1. aluminum nitride (AlN), C_{N}–Li_{Al}, charge 0, spin 1/2, about Cs symmetry, nucleus: Li with 3 N at 1.89 to 2.00 Å, part of the defect, 3.36 Å from the atom with the most spin: HSE06 (remark: this charge is never the stable one) isotropic HFCC of ⁷Li 0.06 MHz, dipolar HFCC A_dip of ⁷Li (A∥ = A_iso + 2A_dip) 0.57 MHz, e²qQ/h for ⁷Li -0.50 MHz, ηQ 0.45, integrated spin magnetization in the atom's Voronoi volume 0.000 electrons
2. beta-gallium(III) oxide, Al_{Ga}–Li_{Ga}, charge -1, spin 1/2, on the Ga site with 4 O at a mean 1.84 Å and the Ga site with 6 O at a mean 2.00 Å, about C1 symmetry, nucleus: Li with 4 O at 1.83 to 2.05 Å, part of the defect, 2.05 Å from the atom with the most spin: PBEsol on HSE06 geometries isotropic HFCC of ⁷Li -2.87 MHz, dipolar HFCC A_dip of ⁷Li (A∥ = A_iso + 2A_dip) 1.65 MHz, e²qQ/h for ⁷Li -0.11 MHz, integrated spin magnetization in the atom's Voronoi volume -0.003 electrons